r2SCAN molecular dynamics predicts that the recoil ejection of NH3 from the surface of rearranged form of amorphous Si3N4 with NH2 and NH, then modified (added HF: 5.2 per nm²) (kick along the outward normal to the group NH3 as a whole, which has no covalent bonds to the surface and whose N lies 2.21 Å below the highest atom, 1.16 nm² cell at 0 K, one trajectory after a recoil of 0.5899 eV) (remark: may be off, as the trajectory didn't conserve energy well; a learned potential made the glass) has a maximum displacement magnitude among slab atoms when the NH₃ has just cleared the surface of 0.23 Å.